1. InGaZnO₄ (amorphous, quench rate = 270 K/ps), In atom (neighbours O at 2.04, 2.06, 2.10, 2.11 and 2.31 Å; nearest metal Zn at 2.94 Å; 7.41 Å from the defect) at an O vacancy holding one H (charge 0; as H on metal; the missing O was bonded to 2 In and 2 Zn; nearest metals Zn at 1.7 Å, Zn at 1.8 Å, Ga at 2.7 Å, In at 2.7 Å and Ga at 3.3 Å): HSE06 on r2SCAN geometries (remark: not checked against measurements; a learned potential made the glass; it may ionize in a larger cell; this method's Ga and In couplings were 30 to 70% too small in two measured radicals; the isotropic part lacks core polarization; this form is never the stable one in HSE06) isotropic ¹¹⁵In HFCC 53.0 MHz, smallest-magnitude principal value of the ¹¹⁵In hyperfine tensor 51.9 MHz, intermediate-magnitude principal value of the ¹¹⁵In hyperfine tensor 52.0 MHz, largest-magnitude principal value of the ¹¹⁵In hyperfine tensor 55.1 MHz